{"formula": "monoclinic MgZnO2", "sg": "C2/m, no. 12", "case": "(010) surface, 6.1-Å-thick slab", "xc": "DFT-LDA", "remark": "doubtful: it includes the strain energy of another functional's geometry", "specific surface energy [J m-2]": 2.03}
{"formula": "HfNi4As2", "sg": "P42/mnm", "case": "(001) surface, 5.6 Å film", "xc": "DFT (PBE)", "specific surface energy [J m-2]": 1.56}
{"formula": "hexagonal RhCo", "sg": "P-6m2, no. 187", "case": "(11-20) surface, 3.9-Å-thick slab", "xc": "PET-OMat-S (machine-learned potential)", "specific surface energy [J m-2]": 2.35}
{"formula": "orthorhombic TiTaSiGe", "sg": "Pmn21, no. 31", "case": "(100) surface, 5.2-Å-thick slab", "xc": "DFT (PBE)", "specific surface energy [J m-2]": 1.63}
{"formula": "ZrTiN2", "sg": "P4/mmm", "case": "(110) surface, 8.8 Å film", "xc": "DFT (PBE)", "remark": "doubtful: it includes the strain energy of another functional's geometry", "specific surface energy [J m-2]": 1.22}
{"formula": "bronze-phase TiO2", "case": "(110) surface, 10.7-Å-thick slab", "xc": "DFT (PBE)", "remark": "doubtful: it includes the strain energy of another functional's geometry", "specific surface energy [J m-2]": 0.53, "measured": "TiO2 (rutile, P42/mnm): mean surface energy 2.2 J/m² (anhydrous surface)"}
{"formula": "trigonal NiTeSe", "sg": "P3m1, no. 156", "case": "(11-20) surface, 5.6-Å-thick slab", "xc": "r2SCAN meta-GGA", "specific surface energy [J m-2]": 0.64}
{"formula": "tetragonal YNbPd", "sg": "I4mm, no. 107", "case": "(110) surface, 11.4-Å-thick slab", "xc": "PET-OMat-S (machine-learned potential)", "specific surface energy [J m-2]": 1.15}
{"formula": "orthorhombic LaAu", "sg": "Cmcm, no. 63", "case": "(010) surface, 17.0-Å-thick slab", "xc": "r2SCAN meta-GGA", "remark": "doubtful: it includes the strain energy of another functional's geometry", "specific surface energy [J m-2]": 0.77}
{"formula": "MgZn3S2Se2", "sg": "P3m1", "case": "(11-20) surface, 8.0 Å film", "xc": "DFT (PBE)", "specific surface energy [J m-2]": 0.31}
{"formula": "monoclinic SnPbSTe", "sg": "Cm, no. 8", "case": "(010) surface, 6.6-Å-thick slab", "xc": "r2SCAN meta-GGA", "remark": "doubtful: it includes the strain energy of another functional's geometry", "specific surface energy [J m-2]": 0.38}
{"formula": "cubic Li2AgAl", "sg": "F-43m, no. 216", "case": "(110) surface, 6.6-Å-thick slab", "xc": "PET-OMat-S (machine-learned potential)", "specific surface energy [J m-2]": 0.82}
{"formula": "TiCoBi", "sg": "F-43m", "case": "(110) surface, 8.4 Å film", "xc": "DFT-LDA", "remark": "doubtful: it includes the strain energy of another functional's geometry", "specific surface energy [J m-2]": 1.75}
{"formula": "monoclinic MgCdZnO3", "sg": "P21/m, no. 11", "case": "(100) surface, 16.4-Å-thick slab", "xc": "BLYP", "remark": "doubtful: it includes the strain energy of another functional's geometry", "specific surface energy [J m-2]": 1.54}
{"formula": "tetragonal AlTaO4", "sg": "I41md, no. 109", "case": "(110) surface, 9.2-Å-thick slab", "xc": "LAK", "remark": "doubtful: it includes the strain energy of another functional's geometry", "specific surface energy [J m-2]": 1.31}
{"formula": "tetragonal TiNbO4", "sg": "I-4m2, no. 119", "case": "(100) surface, 7.8-Å-thick slab", "xc": "CHGNet 0.3.0 (machine-learned potential)", "specific surface energy [J m-2]": 0.43}
{"formula": "hexagonal SrCaMg4", "sg": "P63mc, no. 186", "case": "(10-10) surface, 11.0-Å-thick slab", "xc": "r2SCAN meta-GGA", "remark": "doubtful: it includes the strain energy of another functional's geometry", "specific surface energy [J m-2]": 0.62}
{"formula": "Ge3SSeTe", "sg": "Cm", "case": "(010) surface, 7.9 Å film", "xc": "DFT-LDA", "remark": "doubtful: it includes the strain energy of another functional's geometry", "specific surface energy [J m-2]": 0.42}
{"formula": "monoclinic BaSnS2", "sg": "P21/c, no. 14", "case": "(010) surface, 18.1-Å-thick slab", "xc": "r2SCAN meta-GGA", "specific surface energy [J m-2]": 0.25}
{"formula": "B20 NiSi", "case": "(001) surface, 8.9-Å-thick slab", "xc": "DFT (PBE)", "remark": "doubtful: it includes the strain energy of another functional's geometry", "specific surface energy [J m-2]": 0.72}
{"formula": "rhombohedral AgSnSe2", "sg": "R-3m, no. 166", "case": "(11-20) surface, 4.1-Å-thick slab", "xc": "DFT (PBE)", "specific surface energy [J m-2]": 0.27}
{"formula": "monoclinic Ni2Cu3", "sg": "C2/m, no. 12", "case": "(100) surface, 3.6-Å-thick slab", "xc": "r2SCAN+rVV10", "remark": "doubtful: it includes the strain energy of another functional's geometry", "specific surface energy [J m-2]": 2.38}
{"formula": "orthorhombic TaNbP2", "sg": "Imm2, no. 44", "case": "(100) surface, 6.6-Å-thick slab", "xc": "DFT-LDA", "remark": "doubtful: it includes the strain energy of another functional's geometry", "specific surface energy [J m-2]": 3.05}
{"formula": "chalcostibite CuSbS2", "sg": "Pnma, no. 62", "case": "(010) surface, 3.8-Å-thick slab", "xc": "DFT (PBE)", "specific surface energy [J m-2]": 0.12}
{"formula": "monoclinic In3GaSb4", "sg": "Cm, no. 8", "case": "(010) surface, 6.9-Å-thick slab", "xc": "DFT-LDA", "remark": "doubtful: it includes the strain energy of another functional's geometry", "specific surface energy [J m-2]": 0.54}
{"formula": "trigonal GeSi3C3Sn", "sg": "P3m1, no. 156", "case": "(11-20) surface, 8.3-Å-thick slab", "xc": "DFT-LDA", "specific surface energy [J m-2]": 1.07}
{"formula": "CoAuSe4", "sg": "P21/c", "case": "(010) surface, 6.0 Å film", "xc": "r2SCAN meta-GGA", "remark": "doubtful: it includes the strain energy of another functional's geometry", "specific surface energy [J m-2]": 0.37}
{"formula": "HfTiO4", "sg": "I41md", "case": "(110) surface, 9.4 Å film", "xc": "MACE-MPA-0 (machine-learned potential)", "specific surface energy [J m-2]": 0.80}
{"formula": "cubic MnFe", "sg": "Pm-3m, no. 221", "case": "(110) surface, 5.8-Å-thick slab", "xc": "MACE-MPA-0 (machine-learned potential)", "specific surface energy [J m-2]": 2.46}
{"formula": "B20 CoSi", "sg": "P213, no. 198", "case": "(001) surface, 4.4-Å-thick slab", "xc": "PET-OMAD-S (machine-learned potential)", "specific surface energy [J m-2]": 2.22}
{"formula": "orthorhombic W2GeSi3", "sg": "Cmmm, no. 65", "case": "(010) surface, 7.9-Å-thick slab", "xc": "SevenNet-0 (machine-learned potential)", "specific surface energy [J m-2]": 0.89}
{"formula": "hexagonal Laves phase CaMg2", "case": "(10-10) surface, 16.1-Å-thick slab", "xc": "SevenNet-0 (machine-learned potential)", "specific surface energy [J m-2]": 0.40}